DFT results

1. ferroelectric Pca2_1 Hf0.5Zr0.5O2(001) film sandwiched between W(110) electrodes under short-circuit conditions, 8 cation planes thick, ordered alloy, bcc W strained to fit the film, single domain, polarization counted from cubic fluorite, with Si in place of all the outermost cations at its top interface, at the top electrode: RPBE on r2SCAN+rVV10 geometries (remark: the same calculation in r2SCAN+rVV10 missed its lab check; an interface reacted; includes any change in the interface's bonding) change in electron barrier height on polarisation reversal (pointing away from the electrode minus towards it) 0.43 eV
2. ferroelectric Pca2_1 Hf0.5Zr0.5O2(111) film sandwiched between Ru(0001) electrodes under short-circuit conditions, 6 cation planes thick, ordered alloy, hcp Ru strained to fit the film, abrupt single-domain model, polarization counted from cubic fluorite, with 1/2 O added for each outermost cation at its top interface, at the top electrode: PBEsol with a finer k-mesh on r2SCAN+rVV10 geometries (remark: the same calculation in r2SCAN+rVV10 missed its lab check; includes any change in the interface's bonding) change in electron barrier height on polarisation reversal (pointing away from the electrode minus towards it) -0.13 eV
3. ferroelectric Pca2_1 Hf0.5Zr0.5O2(001) film sandwiched between Mo(110) electrodes under short-circuit conditions, 8 cation planes thick, ordered alloy, bcc Mo strained to fit the film, abrupt single-domain model, polarization counted from cubic fluorite, with Ti in place of all the outermost cations at its top interface, at the bottom electrode: RPBE on r2SCAN+rVV10 geometries (remark: the same calculation in r2SCAN+rVV10 missed its lab check; includes any change in the interface's bonding) change in electron barrier height on polarisation reversal (pointing away from the electrode minus towards it) 0.24 eV
4. shorted PbTiO3 FeCAP (P4mm phase, (001) orientation) with RuO2-terminated SrRuO3(001) on both sides, 17 cation layers, PbO-terminated, cubic perovskite SrRuO3 strained to match the film, abrupt interfaces, single domain: LDA on r2SCAN+rVV10 geometries (remark: the same calculation in r2SCAN+rVV10 missed its lab check; a band edge is near the Fermi level in r2SCAN+rVV10, so carriers may spill into the film; includes any change in the interface's bonding) change in electron barrier height on polarisation reversal (pointing away from the electrode minus towards it) 1.16 eV